Formula & Case & Functional & Remark & d_min(Hf–Cl) [Å] & Distance from Hf to its farthest bonded Cl neighbor [Å] & Hf(adsorbate)-N(surface) bond distance [Å] & Height relative to the topmost heavy atom of the surface before adsorption [Å] \\
\hline
clean β-Si3N4(10-10) surface & Hf atom (bonded to 4 Cl, and to 2 N of the surface) of intact adsorbed HfCl4, coverage 0.76 × 10¹⁴ cm⁻² & r2SCAN+rVV10 & partly dissociated, with a bond stretched by over 18%; at best metastable, as a reacted form is lower & 2.28 & 2.77 & 2.33 & 1.9 \\